Computed values

* aluminum fluoride (AlF3), F recoil, α-AlF3 structure, struck atom bonded to 2 Al, 176-atom cell, T = 0 K, recoil about 3° off [-1010] and 78° off the nearest bond vector, passing 0.2 Å from the F atom 3.4 Å ahead, one 20.6 eV recoil run: r²SCAN molecular dynamics potential energy increase ΔU with respect to the ideal lattice after 340.92 fs 9.31 eV
* boron nitride (BN) (space group No. 216), N recoil, primary knock-on atom with 4 bonds to B, initial kinetic energy 29.7 eV, directed along [1 0.08 0.09], 55° from head-on with a bonded neighbor, aimed 0.5 Å wide of the N atom 3.6 Å ahead, one 184-atom simulation at 0 K: r²SCAN molecular dynamics potential energy increase ΔU with respect to the ideal lattice after 2.78 fs 4.96 eV, potential energy increase ΔU with respect to the ideal lattice after 3.92 fs 8.29 eV, potential energy increase ΔU with respect to the ideal lattice after 5.13 fs 11.50 eV, potential energy increase ΔU with respect to the ideal lattice after 7.83 fs 16.58 eV, potential energy increase ΔU with respect to the ideal lattice after 12.08 fs 20.69 eV, potential energy increase ΔU with respect to the ideal lattice after 17.92 fs 22.89 eV
* hafnium oxide (HfO2), Hf recoil, monoclinic baddeleyite, a < b < c, β = 99°, bonded to 7 O, 192-atom supercell at 0 K, recoil along [-1 -0.09 0.02], 47° from pointing at a bonded neighbour, impact parameter 0.8 Å to the O atom 3.5 Å ahead, single trajectory at 51.4 eV recoil energy: r²SCAN molecular dynamics potential energy increase ΔU with respect to the ideal lattice after 8.85 fs 4.30 eV, potential energy increase ΔU with respect to the ideal lattice after 13.48 fs 7.51 eV, potential energy increase ΔU with respect to the ideal lattice after 18.3 fs 9.43 eV, potential energy increase ΔU with respect to the ideal lattice after 28.62 fs 16.36 eV, potential energy increase ΔU with respect to the ideal lattice after 40.91 fs 17.03 eV, potential energy increase ΔU with respect to the ideal lattice after 62.33 fs 27.50 eV
* MoS2, recoiling S atom, 2H polytype, bonded to 3 Mo, 150-atom cell at 0 K, at r2SCAN+rVV10's lattice, kicked about 3° off [10-10], 65° from pointing at a bonded neighbour, on a line that passes 1.4 Å from the Mo atom 3.7 Å ahead, one trajectory after a recoil of 15.7 eV: PBEsol on r²SCAN geometries (remark: not checked against measurements) highest potential energy of any trajectory frame, referenced to the ideal crystal 12.65 eV
* gallium nitride (GaN) (space group No. 186), Ga recoil, wurtzite, PKA bonded to 4 N, 192-atom supercell at 0 K, recoil direction [0.91 -0.22 -0.69 -1], 48° from the direction to a bonded neighbor, impact parameter 0.9 Å with the N atom 4.5 Å ahead, single trajectory at a PKA energy of 29.7 eV: PBEsol on r²SCAN geometries (remark: not checked against measurements) highest potential energy of any trajectory frame, referenced to the ideal crystal 21.52 eV
* Si2N2O, recoiling N atom, sinoite structure, axes c < b < a, bonded to 3 Si, 200-atom cell at 0 K, kicked along [-0.17 1 -0.64], 54° from pointing at a bonded neighbour, on a line that passes 1.4 Å from the Si atom 1.0 Å ahead, one trajectory after a recoil of 17.2 eV: r²SCAN molecular dynamics potential energy increase ΔU with respect to the ideal lattice after 2.92 fs 2.76 eV, potential energy increase ΔU with respect to the ideal lattice after 3.66 fs 3.86 eV, potential energy increase ΔU with respect to the ideal lattice after 5.18 fs 5.97 eV, potential energy increase ΔU with respect to the ideal lattice after 7.68 fs 8.29 eV, potential energy increase ΔU with respect to the ideal lattice after 11.63 fs 10.61 eV, potential energy increase ΔU with respect to the ideal lattice after 18.15 fs 12.61 eV